Computed values

When a surface Hf atom (bonded to 6 O, and to I of the adsorbate; 1.9 Å below the adsorbate-free surface's top heavy atom; one of 2 alike) beside the adsorbed product of the step O-H* + HfI4 → O-HfI3* + HI on hydroxylated m-HfO$_{2}$($\bar{1}$11) slab with 2.3 singly coordinated and 2.3 bridge-bonded OH groups per nm² of surface (adsorbate coverage of 0.76 per nm²) is calculated with r²SCAN on r²SCAN+rVV10 geometries (remark: the product may have lower forms), the Bader charge of Hf (ground state) is 2.62 e, the Bader charge of Hf (with the core hole, counting its charge) is 2.72 e and the range of the initial-state Hf 4f7/2 shifts over the like atoms (highest less lowest) is 0.21 eV.
We ran r2SCAN meta-GGA on a Hf atom (bonded to 7 O at 2.02 to 2.54 Å; 3.4 Å into the amorphous HfO2 from the electrode's outer plane) in a stack of amorphous HfO2 between TiN(001) electrodes with 5.2 more O per nm² (remark: one small model of the interface; the stack has a lower, rebuilt form) and found that its Bader charge of Hf (ground state) is 2.71 e and its gain of electrons on the atom with a core hole (in the bands within about 1 eV of the Fermi level) is 0.14.
When a Hf atom (in C9H24HfN3; bonded to 3 N, and to 2 N of the surface) of the adsorbed product of the step N-H* + Hf(NEtMe)4 → N-Hf(NEtMe)3* + HNEtMe on NH$_{2}$-functionalized α-cristobalite SiO$_{2}$(101) (4.9 groups/nm²) (adsorbate coverage of 0.61 per nm²) is calculated with r²SCAN on r²SCAN+rVV10 geometries (remark: one of several forms of this termination; the surface is metastable, as it has a lower form; the product may have lower forms), the Bader charge of Hf (ground state) is 2.38 e, the Bader charge of Hf (with the core hole, counting its charge) is 2.38 e and the adsorbate's gain of Bader electrons with the core hole (which overstates the charge transfer) is 0.26.